Calculated properties

ωB97M-V/SMD//B3LYP-D4 with no outer waters run on [Ni(C3H4N2)3(H2O)3]²⁺(aq), octahedral, triplet, ligand bound by 3 ring N, protonated at ring N ×3; ligand, in any protonation state: imidazole finished: lowest Wiberg bond order from Ni to the ligand's ring N = 0.22, highest Wiberg bond order from Ni to the ligand's ring N = 0.23, Wiberg bond order between Ni and coordinated water = 0.13